Formula & Space group & System & Functional & Remark & Calculated band gap [eV] & measured \\
\hline
trigonal S$_7$Sn$_3$TeZr & P3m1 & - & rev-vdW-DF2 & - & 0.00 & - \\
Bi2Ga2Te3S3 & Pm & - & HSE06+D3 & - & 0.49 & - \\
stibivanite (O$_5$Sb$_2$V) & C2/c & treated as non-magnetic & LAK & - & 0.00 & - \\
monoclinic C$_{29}$H$_{23}$OP & Cc & at 1 GPa & HSE06+D3(BJ) & - & 4.51 & - \\
cubic BaBiNaO$_6$Ti & F$\bar{4}$3m & - & GW (G0W0@PBE) & - & 2.43 & - \\
monoclinic Cu$_2$MnS$_3$SeSi & Cm & at 5 GPa & rSCAN & - & 1.09 & - \\
delta-AuSn & P63/mmc & +2% biaxial strain in the (0001) plane, other dimensions held & LDA (VWN) & - & 0.00 & unstrained AuSn (B8_1, P63/mmc): band gap 0 eV (a metal, no gap) \\
tetragonal B$_3$Cr$_5$ & I4/mcm & -0.75% biaxial strain parallel to (001) & r²SCAN+rVV10 & - & 0.00 & unstrained B3Cr5 (I4/mcm): band gap 0 eV (metallic, no gap) \\
tetragonal Ga$_3$Pt$_4$ScSr$_2$ & P$\bar{4}$m2 & - & hybrid DFT (HSE06) & - & 0.00 & - \\
orthorhombic Cu$_2$MnS$_4$Zr & Fmm2 & - & HISS & - & 2.96 & - \\
NaCaSbCl6 & P312 & - & DFT-PBEsol & - & 3.30 & - \\
ScMn2 & Fd-3m & on the lattice of HoMn2 & DFT-PBEsol & - & 0.00 & - \\
rhombohedral Ca$_2$Ir$_3$Sn & R$\bar{3}$m & - & HSEsol & - & 0.00 & - \\
Hg3Zn4S3Te4 & R3m & - & HLE16 & doubtful: so small a gap may close between the k-points & 0.05 & - \\
monoclinic AlNbO$_4$ & P2/c & - & DFT (LDA) & - & 3.17 & - \\
rhombohedral Ga$_{13}$P$_2$ & R$\bar{3}$m & - & SCAN & - & 0.00 & - \\